DFT results

At the EV93 level, a (10-10)-oriented surface of trigonal GaAl2N3 (P31m) (9.4 Å film) shows an ionisation energy of 5.30 eV. According to r²SCAN, the point defect Si_Ga in rhombohedral GaAl2BAs4 (R3m) (1 in 4) (remark: doubtful) has an energy of substitution of 1.47 eV. At the r²SCAN level, a (100)-oriented surface of tetragonal Ti2Ag (I4/mmm) (4.4 Å film) shows a density of states within about 0.2 eV of the Fermi energy of 1.478 states/eV per atom. At the GGA-PBEsol level, MnVFe16Pd6 (Fmmm) (remark: doubtful) shows a V/N of 12.4 Å3/atom. At the PET-OMAD-S (machine-learned potential) level, a (101)-oriented surface of tetragonal Nb5IrRh4 (P4/mmm) (5.6 Å film) shows a surface energy of 2.59 J m-2. At the GGA-PBEsol level, the neutral point defect v_Au (site 2 of 5) in orthorhombic TaAu5 (Amm2) (36-atom cell) shows a density of states within about 0.4 eV of the Fermi energy of 0.504 states/eV per atom. At the r²SCAN level, orthorhombic LaNi2PN (Cmcm) shows a density of 7.299 g/cm³, an average nearest-neighbor distance of 2.171 Å, a cell length a of 3.635 Å, a lattice parameter b of 11.19 Å, a c lattice constant of 6.742 Å and an average distance between P and its 6 nearest neighbours of 2.318 Å. According to GGA-PBEsol, the point defect Fe_Pt (site 1 of 3) in tetragonal Co4Pt5Zn (P4/mmm) (5% Fe) (remark: doubtful: differences from other cells or methods may come from unequal k-meshes, smearings or other settings) has a total magnetization of the cell of 38.49 μB. According to GGA-PBEsol, the (100) surface of SrPd2InSn (P4/nmm) (7.0 Å film) has an average nearest-neighbor distance of 2.749 Å, a film thickness measured between the outermost atomic centers of 4.951 Å and a smallest interatomic separation of 2.542 Å. At the r2SCAN+SOC level, the point defect Pb_In (site 6 of 8) in rhombohedral In4NP3 (R3m) (12.5% Pb) shows a calculated HOMO-LUMO energy gap ΔE_HL of 0.000 eV. According to PBEsol+D3(BJ), the neutral point defect v_Ag in tetragonal Ba3MgAg2 (P4/mmm) (24-atom cell) has a density of states within about 0.4 eV of the Fermi energy of 0.941 states/eV per atom. According to TM, monoclinic Hg5S3Se2 (C2) has a calculated bandgap energy of 0.00 eV. According to LC-ωPBE, triclinic Ir3RhP8 (P1) (remark: doubtful: it includes the strain energy of another functional's geometry) has an enthalpy of mixing ΔH_mix from the P21/c end members RhP2 and IrP2 of -0.174 meV/atom. According to TM, tetragonal CaMgNiGe2 (I-4m2) has a density of states within about 0.4 eV of the Fermi energy of 0.493 states/eV per atom. At the HSE level, orthorhombic Ni2Al (Pnma) shows a compression modulus of 184 GPa. According to r2SCAN+rVV10+SOC, tetragonal La2Au4GaSi3 (P-4m2) has a density of states within about 0.4 eV of the Fermi energy of 0.342 states/eV per atom.